crystal; case; method; remark; segregation energy per solute, mean, from its most favourable site in bulk Ru (negative if bound) [eV]
F-doped asymmetric (10 6̄ 4̄ 1)/(8 6̄ 2̄ 9̄) grain boundary (70°) in hcp Ru; minimum-energy arrangement found, solute density 7.94 atoms nm⁻²; RPBE; "not checked against measurements; the solute changed the boundary's structure; a lower structure may exist"; -3.53